DFT results

According to RPBE//r2SCAN+rVV10, the reaction Hf* + 4 F* + 3 SiCl4(g) → HfFCl3(g) + 3 SiFCl3(g) at the added Hf atom (originally bonded to 6 F) on HfF4(100) with one added HfF4 unit (1.52 nm² cell) (remark: r2SCAN+rVV10 missed its lab check on which materials etch) has an overall reaction energy per atom removed of -0.85 eV. At the rev-vdW-DF2//r2SCAN+rVV10 level, the reaction Ni* + 2 Cl* + 2 pyridine(g) → Ni vacancy + NiCl2(py)2(g) (py = pyridine) at a top Ni atom (originally bonded to 5 Cl) on NiCl2(10-14) (1.44 nm² cell) (remark: not checked against measurements; a structure isn't fully relaxed; another spin state is close in energy; its electronic state is in doubt) shows an overall reaction energy per atom removed of 0.55 eV.